First-principles data

Within r2SCAN, Nb4MoSi3C8 (space group P3m1) (+1.6% biaxial strain in the (0001) plane) is found to have a lattice parameter a of 3.274 Å, a lattice constant c of 22.17 Å, a crystallographic density D_x of 5.228 g cm⁻³, an average distance from each atom to its closest neighbor of 1.989 Å, a shortest center-to-vertex distance in the Si coordination polyhedron of 1.910 Å and a distance from silicon to the furthest atom in its first coordination sphere of 1.975 Å. BaAu4Sb2 (space group R-3m, No. 166) was studied in PBEsol, where its DOS near E_F (about ±0.2 eV) equals 0.261 states/eV per atom. Within HSE06, Zr3W2 (space group I4/mmm) (-1.6% uniaxial strain along [001]) is found to have a V/N of 19.9 Å^3/atom. Within r2SCAN, Ta2Mo2AgCu3 (space group P4mm, No. 99) is found to have a calculated bandgap of 0.00 eV.